Computed values

We ran DFT (PBEsol) on α-CsCl (space group Pm-3m) (+0.75% biaxial strain in the (111) plane) and found that its length of lattice vector a is 4.084 angstrom, its mass density is 4.105 g/cm^3, its average nearest-neighbor distance is 3.505 angstrom, its shortest center-to-vertex distance in the Cs coordination polyhedron is 3.505 angstrom, its largest Cs–ligand distance in the first coordination shell is 3.547 angstrom and its strain along the (111) plane normal is -0.578 %. Experimentally, unstrained CsCl (CsCl structure, Pm-3m) has a density of 3.99 g/cm³ (295 K). Experimentally, unstrained CsCl (CsCl type, Pm-3m) has a = 4.121 Å (298 K, X-ray diffraction).
We ran DFT (PBE) on NiIr₁₁ (space group P-6m2) (at a pressure of 2 GPa) and found that its length of lattice vector a is 2.731 angstrom, its unit cell dimension c is 26.42 angstrom, its mass density is 21.15 g/cm^3, its average nearest-neighbor distance is 2.693 angstrom, its shortest center-to-vertex distance in the Ir coordination polyhedron is 2.589 angstrom and its largest Ir–ligand distance in the first coordination shell is 2.739 angstrom.
When AgSb₂AlTe₅ (space group P3m1) is calculated with r2SCAN+rVV10, the length of lattice vector a is 4.196 angstrom, the unit cell dimension c is 17.03 angstrom, the mass density is 6.501 g/cm^3 and the average nearest-neighbor distance is 2.924 angstrom.
When Cu₄Mn₄SrAs₄ (space group I4/m) is calculated with DFT (PBE), the length of lattice vector a is 10.56 angstrom and the unit cell dimension c is 3.954 angstrom.